{"compound": "Si2N2O with an amorphous structure", "system": "reaction Si-N + H2O → Si-OH + H-N of one molecule with one Si-N bond, for a single 1.87 Å bond selected for a low-lying final state, target Si attached to 1 O and 3 N, leaving N 3-fold coordinated by Si at 89° and 153° to the bond", "method": "transition-state theory on r2SCAN+rVV10", "remark": "not checked against measurements; a learned potential made the glass; the highest of 2 saddles; a higher saddle may lie on the way; no tunnelling or back reaction", "log10 of the prefactor in s⁻¹ (including the zero-point term, 25 °C)": 13.1, "log10 of the rate constant in s⁻¹ (once the molecule is beside the bond, 400 °C)": 3.9, "log10 of the rate per bond in s⁻¹ (in equilibrium with the gas at 1 bar, 400 °C)": -0.4, "log10 of the prefactor in s⁻¹ (including the zero-point term, 400 °C)": 12.4, "log10 of the rate constant in s⁻¹ (once the molecule is beside the bond, 900 °C)": 7.2, "log10 of the rate per bond in s⁻¹ (in equilibrium with the gas at 1 bar, 900 °C)": 1.7}
{"compound": "organosilicate glass (SiCOH) with two methyl groups to three Si (modelled as Si27C18O45H54)", "system": "reaction Si-CH3 + H2S → Si-SH + CH4 of one molecule with one Si-CH3 bond, at one 1.83 Å bond picked for a low transition state, with the attacked Si bonded to 3 O and 1 C, and the leaving C to 3 H and 1 Si at angles of 111°, 111° and 111° to the bond", "method": "transition-state theory on r2SCAN+rVV10", "remark": "not checked against measurements; the glass is a bond-switching model; no tunnelling or back reaction", "log10 of the prefactor in s⁻¹ (including the zero-point term, 900 °C)": 12.0}
{"compound": "organosilicate glass (SiCOH) with CH2 as a quarter of its bridges (modelled as Si32C16O48H32)", "system": "reaction Si-O + H2O → Si-OH + H-O of one molecule with one Si-O bond, at one 1.63 Å bond picked as typical, with the attacked Si bonded to 2 O and 2 C, and the leaving O to 2 Si at an angle of 145° to the bond", "method": "transition-state theory on r2SCAN+rVV10", "remark": "not checked against measurements; the glass is a bond-switching model; rough, as the saddle's unstable mode wasn't resolved; no tunnelling or back reaction", "log10 of the prefactor in s⁻¹ (including the zero-point term, 900 °C)": 11.2}
{"compound": "a-C:H with a hydrogen content of 36 at.% (simulation cell C96H54)", "system": "reaction C=C + H2O → C(OH)-CH of one molecule with one C=C bond, at one 1.33 Å bond picked as typical, with the attacked C bonded to 3 C, and the double bond's other C to 3 C at angles of 108° and 125° to the bond", "method": "transition-state theory on r2SCAN+rVV10", "remark": "not checked against measurements; the glass is a bond-switching model; the highest of 2 saddles; no tunnelling or back reaction", "log10 of the prefactor in s⁻¹ (including the zero-point term, 25 °C)": 12.6, "log10 of the rate constant in s⁻¹ (once the molecule is beside the bond, 400 °C)": -8.2, "log10 of the rate per bond in s⁻¹ (in equilibrium with the gas at 1 bar, 400 °C)": -14.5, "log10 of the prefactor in s⁻¹ (including the zero-point term, 400 °C)": 12.2, "log10 of the rate constant in s⁻¹ (once the molecule is beside the bond, 900 °C)": 0.4, "log10 of the rate per bond in s⁻¹ (in equilibrium with the gas at 1 bar, 900 °C)": -6.0}
{"compound": "a-SiC:H with 42 at.% H (modeled as Si40C44H60)", "system": "reaction Si-CH3 + NH3 → Si-NH2 + CH4 of one molecule with one Si-CH3 bond, at one 1.86 Å bond picked for a low product, with the attacked Si bonded to 4 C, and the leaving C to 3 H and 1 Si at angles of 107°, 113° and 114° to the bond", "method": "transition-state theory on r2SCAN+rVV10", "remark": "not checked against measurements; the glass is a bond-switching model; no tunnelling or back reaction", "log10 of the prefactor in s⁻¹ (including the zero-point term, 900 °C)": 12.6}
{"compound": "a-SiCN:H with 39 at.% H (modeled as Si36N22C28H54)", "system": "reaction Si-H + HBr → Si-Br + H2 of one molecule with one Si-H bond, one typical site, r(Si–H) = 1.49 Å, CN of attacked Si = 2 H + 2 C, CN of leaving H = 1 Si", "method": "transition-state theory on r2SCAN+rVV10", "remark": "not checked against measurements; the glass is a bond-switching model; no tunnelling or back reaction", "log10 of the prefactor in s⁻¹ (including the zero-point term, 900 °C)": 12.5}
{"compound": "Si44N62H26 supercell representing amorphous SiN:H with 20 at% H", "system": "reaction Si-N + HF → Si-F + H-N of one molecule with one Si-N bond, representative scissile bond of 1.76 Å, attacked Si center 4-fold coordinated by N, departing N 3-fold by Si, angled 120° and 122° from that bond", "method": "transition-state theory on r2SCAN+rVV10", "remark": "not checked against measurements; the glass is a bond-switching model; the highest of 2 saddles; rough, as the saddle's unstable mode wasn't resolved; the attacked bond doesn't fully break; a higher saddle may lie on the way; no tunnelling or back reaction", "log10 of the prefactor in s⁻¹ (including the zero-point term, 900 °C)": 12.4}
{"compound": "amorphous Si28B6P4O75 (BPSG, 3 B : 2 P : 14 Si)", "system": "reaction B-O + H2 → B-H + H-O of one molecule with one B-O bond, for cleavage of one typical 1.35 Å bond between the B under attack (bound to 3 O) and the departing O (bound to 1 B and 1 Si, bond angle 142°)", "method": "transition-state theory on r2SCAN+rVV10", "remark": "not checked against measurements; the glass is a bond-switching model; no tunnelling or back reaction", "log10 of the prefactor in s⁻¹ (including the zero-point term, 25 °C)": 10.1, "log10 of the rate constant in s⁻¹ (once the molecule is beside the bond, 400 °C)": -6.0, "log10 of the rate per bond in s⁻¹ (in equilibrium with the gas at 1 bar, 400 °C)": -9.6, "log10 of the prefactor in s⁻¹ (including the zero-point term, 400 °C)": 10.2, "log10 of the rate constant in s⁻¹ (once the molecule is beside the bond, 900 °C)": 0.8, "log10 of the rate per bond in s⁻¹ (in equilibrium with the gas at 1 bar, 900 °C)": -2.8}
{"compound": "glassy phosphosilicate network of composition Si32P4O74 with 0.125 P atoms per Si", "system": "reaction Si-O + HF → Si-F + H-O of one molecule with one Si-O bond, single 1.63 Å bond picked for low TS energy, attacked Si 4-fold coordinated by O, leaving O 2-fold coordinated by Si, bond angle at that O 127°", "method": "transition-state theory on r2SCAN+rVV10", "remark": "not checked against measurements; the glass is a bond-switching model; no tunnelling or back reaction", "log10 of the prefactor in s⁻¹ (including the zero-point term, 25 °C)": 13.2, "log10 of the rate constant in s⁻¹ (once the molecule is beside the bond, 400 °C)": 5.8, "log10 of the rate per bond in s⁻¹ (in equilibrium with the gas at 1 bar, 400 °C)": 2.6, "log10 of the prefactor in s⁻¹ (including the zero-point term, 400 °C)": 12.4, "log10 of the rate constant in s⁻¹ (once the molecule is beside the bond, 900 °C)": 8.3, "log10 of the rate per bond in s⁻¹ (in equilibrium with the gas at 1 bar, 900 °C)": 4.0}
{"compound": "HfSiO4 with an amorphous structure", "system": "reaction Hf-O + H2O → Hf-OH + H-O of one molecule with one Hf-O bond, representative scissile bond of 2.07 Å, attacked Hf center 6-fold coordinated by O, departing O 3-fold by Hf, angled 98° and 138° from that bond", "method": "transition-state theory on r2SCAN+rVV10", "remark": "not checked against measurements; a learned potential made the glass; other bonds change too; includes the molecule's move from another atom, where it may react more easily; the attacked bond doesn't fully break; no tunnelling or back reaction", "log10 of the prefactor in s⁻¹ (including the zero-point term, 25 °C)": 14.6, "log10 of the prefactor in s⁻¹ (including the zero-point term, 400 °C)": 13.5, "log10 of the prefactor in s⁻¹ (including the zero-point term, 900 °C)": 13.1}
{"compound": "amorphous SiO2", "system": "reaction Si-O + NH3 → Si-NH2 + H-O of one molecule with one Si-O bond, at one 1.63 Å bond picked for a low transition state, with the attacked Si bonded to 4 O, and the leaving O to 2 Si at an angle of 143° to the bond", "method": "transition-state theory on r2SCAN+rVV10", "remark": "not checked against measurements; a learned potential made the glass; other bonds change too; includes the molecule's move from another atom, where it may react more easily; no tunnelling or back reaction", "log10 of the prefactor in s⁻¹ (including the zero-point term, 25 °C)": 14.1, "log10 of the rate constant in s⁻¹ (once the molecule is beside the bond, 400 °C)": 5.8, "log10 of the prefactor in s⁻¹ (including the zero-point term, 400 °C)": 13.2, "log10 of the rate constant in s⁻¹ (once the molecule is beside the bond, 900 °C)": 8.7, "log10 of the prefactor in s⁻¹ (including the zero-point term, 900 °C)": 13.0}